{"formula": "KTaTe2", "sg": "R-3m", "xc": "r²SCAN", "average volume per atom [Å3/atom]": 29.0}